DFT results

## monoclinic hafnium(IV) oxide, interstitial tantalum atom, charge 0, spin 1/2, about C1 symmetry, nucleus: O with 4 Hf at 2.11 to 2.26 Å, 3.29 Å from the atom with the most spin
PBEsol on HSE06 geometries results
¹⁷O isotropic hyperfine coupling constant: -14.5 MHz
axial component of the ¹⁷O hyperfine tensor, (A∥ − A_iso)/2: -3.48 MHz
C_Q(¹⁷O): -0.96 MHz
Voronoi spin population of the atom: 0.048 electrons

## α-quartz silicon(IV) oxide [#154], interstitial copper atom, charge +2, spin 1/2, about C1 symmetry, nucleus: O with 2 Si at 1.65 to 1.67 Å and 1 Cu at 2.26 Å, 2.26 Å from the atom with the most spin
DD-PBE0 on HSE06 geometries results
¹⁷O isotropic hyperfine coupling constant: -17.6 MHz
axial component of the ¹⁷O hyperfine tensor, (A∥ − A_iso)/2: -4.91 MHz
Voronoi spin population of the atom: 0.022 electrons

## beta-gallium sesquioxide, substitutional nitrogen impurity at the oxygen site, charge +2, spin 1/2, on the O site with 3 Ga at a mean 1.91 Å, about C1 symmetry, nucleus: O with 3 Ga at 1.83 to 1.95 Å, 2.65 Å from the atom with the most spin
r2SCAN on HSE06 geometries results
remark: in a test radical the isotropic part was over 25% off the all-electron value
¹⁷O isotropic hyperfine coupling constant: -6.34 MHz
axial component of the ¹⁷O hyperfine tensor, (A∥ − A_iso)/2: -4.42 MHz

## MgO [Fm-3m], C on O's site, charge 0, spin 1, about D3d symmetry, nucleus: O with 6 Mg at 2.10 Å, 5.95 Å from the atom with the most spin, mean of 6 alike
HSE results
¹⁷O isotropic hyperfine coupling constant: -0.24 MHz
axial component of the ¹⁷O hyperfine tensor, (A∥ − A_iso)/2: -0.16 MHz
C_Q(¹⁷O): -0.01 MHz
Voronoi spin population of the atom: 0.001 electrons
p-orbital spin population in the atom's PAW sphere: 0.001 electrons

## zinc monoxide, vacant zinc site adjacent to a substitutional indium impurity at the zinc site, charge +1, spin 1, about Cs symmetry, nucleus: O with 3 Zn at 1.91 to 1.94 Å, 3.56 Å from the atom with the most spin
HSE results
¹⁷O isotropic hyperfine coupling constant: -2.16 MHz
axial component of the ¹⁷O hyperfine tensor, (A∥ − A_iso)/2: -1.83 MHz
C_Q(¹⁷O): 3.25 MHz
EFG asymmetry parameter η: 0.03
Voronoi spin population of the atom: 0.022 electrons
PAW-sphere s spin population of the atom: 0.001 electrons

## rutile titanium(IV) oxide [#136], substitutional iron impurity at the titanium site, charge +2, spin 2, about Cs symmetry, nucleus: O with 3 Ti at 1.94 to 1.98 Å, 4.14 Å from the atom with the most spin, mean of 2 alike
HSE results
¹⁷O isotropic hyperfine coupling constant: -0.94 MHz
axial component of the ¹⁷O hyperfine tensor, (A∥ − A_iso)/2: -0.91 MHz
C_Q(¹⁷O): 1.71 MHz
EFG asymmetry parameter η: 0.89
Voronoi spin population of the atom: 0.017 electrons
PAW-sphere s spin population of the atom: 0.001 electrons

## indium gallium zinc oxide [#10], substitutional platinum impurity at the gallium site, Ga and Zn ordered in rows, charge +2, spin 1/2, about C1 symmetry, nucleus: O with 1 Pt at 1.91 Å, 1 Ga at 1.93 Å and 1 Zn at 2.13 Å, 1.91 Å from the atom with the most spin
PBEsol on HSE06 geometries results
¹⁷O isotropic hyperfine coupling constant: -31.7 MHz
axial component of the ¹⁷O hyperfine tensor, (A∥ − A_iso)/2: -19.6 MHz
C_Q(¹⁷O): 9.20 MHz
Voronoi spin population of the atom: 0.118 electrons

## rutile tin(IV) oxide, substitutional nitrogen impurity at the oxygen site, charge +3, spin 1, about C1 symmetry, nucleus: O with 3 Sn at 2.06 to 2.15 Å, 2.7 Å from the atom with the most spin
PBEsol on HSE06 geometries results
remark: this charge is never the stable one
¹⁷O isotropic hyperfine coupling constant: -8.96 MHz
axial component of the ¹⁷O hyperfine tensor, (A∥ − A_iso)/2: -5.14 MHz
C_Q(¹⁷O): 6.49 MHz
Voronoi spin population of the atom: 0.067 electrons

## aluminium nitride, vacant nitrogen site adjacent to a substitutional oxygen impurity at the nitrogen site, charge +1, spin 1/2, about Cs symmetry, nucleus: O with 4 Al at 1.90 to 1.99 Å, part of the defect, 1.99 Å from the atom with the most spin
DD-PBE0 on HSE06 geometries results
¹⁷O isotropic hyperfine coupling constant: -106 MHz
axial component of the ¹⁷O hyperfine tensor, (A∥ − A_iso)/2: -7.80 MHz
C_Q(¹⁷O): 0.79 MHz
Voronoi spin population of the atom: 0.070 electrons

## monoclinic zirconium(IV) oxide, oxygen interstitial adjacent to an oxygen interstitial, charge +1, spin 1/2, about C1 symmetry, nucleus: O with 1 O at 1.36 Å and 3 Zr at 2.22 to 2.83 Å, part of the defect and with the most spin
DD-PBE0 on HSE06 geometries results
¹⁷O isotropic hyperfine coupling constant: -41.6 MHz
axial component of the ¹⁷O hyperfine tensor, (A∥ − A_iso)/2: -103 MHz
Voronoi spin population of the atom: 0.557 electrons

## corundum (aluminum(III) oxide), substitutional lanthanum impurity at the aluminum site, charge +1, spin 1/2, about C1 symmetry, nucleus: O with 4 Al at 1.86 to 1.98 Å, 2.59 Å from the atom with the most spin
r2SCAN on HSE06 geometries results
remark: in a test radical the isotropic part was over 25% off the all-electron value
¹⁷O isotropic hyperfine coupling constant: -4.33 MHz
axial component of the ¹⁷O hyperfine tensor, (A∥ − A_iso)/2: -5.55 MHz

## ordered Hf0.5Zr0.5O2 [#7], vacant oxygen site, polar orthorhombic phase, Hf and Zr in alternate (001) planes, charge +1, spin 1/2, on the O site with 1 Hf and 2 Zr at a mean 2.11 Å, about C1 symmetry, nucleus: O with 2 Hf at 2.05 to 2.14 Å and 1 Zr at 2.13 Å, 3.21 Å from the atom with the most spin
DD-PBE0 on HSE06 geometries results
¹⁷O isotropic hyperfine coupling constant: -10.1 MHz
axial component of the ¹⁷O hyperfine tensor, (A∥ − A_iso)/2: -4.04 MHz
C_Q(¹⁷O): 1.26 MHz
Voronoi spin population of the atom: 0.048 electrons